Computed values

rhombohedral Pb$_{4}$S$_{6}$SeTe (space group R3m, no. 160) by PBEsol -> volume 28.6 Å³/atom